Simulation summary

3R-molybdenum diselenide by TPSS => electron band mass 0.54 m_e; vs expt.: MoSe2 (P63/mmc): electron mass = 0.8 m_e (monolayer)
Sc2TaNbO8 [Cm, #8] by DFT-PBE (remark: doubtful) => electron band mass 1.99 m_e